{"compound": "monoclinic ZrS2", "space_group": "P21/c, monoclinic", "method": "PBE", "electron effective mass [m_e]": 0.56}
{"compound": "CdZn3Te4", "space_group": "Cm", "system": "-2.25% biaxial strain in the (001) plane, other dimensions held", "method": "WC", "electron effective mass [m_e]": 0.09}
{"compound": "rhombohedral CsGeI3", "method": "r²SCAN", "electron effective mass [m_e]": 0.24}
{"compound": "rhombohedral LiAgCl2", "space_group": "R-3m, rhombohedral", "method": "r2SCAN+D3(BJ)", "electron effective mass [m_e]": 0.42}
{"compound": "orthorhombic KLiTa2O6", "space_group": "Pmm2, orthorhombic", "method": "PBE", "electron effective mass [m_e]": 0.48}
{"compound": "Y3Sc2InN6", "space_group": "P3m1", "method": "PBEsol", "electron effective mass [m_e]": 0.30}
{"compound": "cubic Tl2LiScF6", "space_group": "Fm-3m, cubic", "system": "at 6 GPa", "method": "LDA", "electron effective mass [m_e]": 0.38}
{"compound": "anti-Ruddlesden–Popper Ca4As2O", "system": "+1% uniaxial strain along [001]", "method": "PBEsol", "electron effective mass [m_e]": 0.26}
{"compound": "SnGe2O6", "space_group": "C2", "system": "+2% biaxial strain in the (010) plane", "method": "TPSS", "electron effective mass [m_e]": 0.43}
{"compound": "thortveitite (Sc2Si2O7)", "space_group": "C2/m", "method": "SCAN", "electron effective mass [m_e]": 1.94}
{"compound": "tetragonal KLaSn2O6", "space_group": "P4/mmm, tetragonal", "system": "+1.5% uniaxial strain along [001]", "method": "PBE+D3(BJ)", "electron effective mass [m_e]": 0.19}
{"compound": "10H-SiC", "space_group": "P3m1, trigonal", "system": "-1% uniaxial strain along [1-100]", "method": "GFN1-xTB (tight binding)", "electron effective mass [m_e]": 0.60, "experiment": "unstrained SiC (phase not stated): electron mass = 0.6 m_e (mean value)"}